Crystal; System; Functional; Shortest adsorbate–surface W–Ru distance [angstrom]; Shortest adsorbate–surface F–Ru distance [angstrom]; Largest change in W-F bond length on adsorption [angstrom]
WF₆/Ru(0001), clean surface; 0.99 intact molecules per nm²; r2SCAN+rVV10; 2.42; 2.07; 0.297